DFT results

compound	symmetry	case	theory	result
TiNb<sub>2</sub>Mo(110) slab	Fm-3m	film 9.1 angstroms in thickness	PBEsol	density of states within about 0.2 eV of the Fermi energy 1.439 states/eV per atom
MgVO<sub>3</sub>	Cmcm	Mn on the vanadium site (Mn<sub>V</sub>), 1 out of 8	DD-RSH-CAM	computed largest gap near E<sub>F</sub> 4.913 eV; computed electronic gap between occupied and empty levels 4.913 eV; total spin magnetic moment of the cell 10 μB; highest spin moment of any atom 3.384 μB